First-principles data

compound & space group & system & method & remark & result \\
\hline
Pd3Te4 & I41/amd & Cu substituting for Pd (4-fold site), 1 in 12 & r²SCAN & - & lattice constant a 7.936 Å; lattice constant c 11.26 Å; mean distance from the doped site to its 4 nearest neighbours 2.578 Å; change in volume per atom -0.361 % \\
CdZn2O3 (cadmium zinc oxide) & Cc & S dopant on an O site (site 1 of 3), 1 in every 18 substituted & r²SCAN & - & lattice constant a 5.780 Å; lattice constant b 10.20 Å; lattice constant c 5.780 Å; mean distance from the doped site to its 4 nearest neighbours 2.315 Å; change in volume per atom 2.771 % \\
SnPb4Se2Te3 & Fmm2 & Sb dopant on a Pb site (site 3 of 4), 1 in every 12 substituted & r²SCAN & doubtful: the k-mesh, or the interpolation on it, may be too coarse & lattice constant a 6.331 Å; lattice constant b 6.396 Å; mean distance from the doped site to its 6 nearest neighbours 3.061 Å \\
BaIrAs2 (barium iridium arsenide) & - & (001) thin film, thickness ≈ 11 Å, indices referred to the ordered cell & GGA-PBEsol & - & lattice constant a 4.590 Å; lattice constant b 17.09 Å; mean distance to the nearest neighbour 2.666 Å; height between the outermost atoms 9.102 Å \\